Calculated properties

A W interstitial (W_{i}) in diamond cubic elemental silicon (in its lowest form at each charge) was studied in DD-r2SCAN, where its elastic dipole P at charge 0, with P_ij = P δ_ij (positive for expansion of the host) equals 1.6 eV.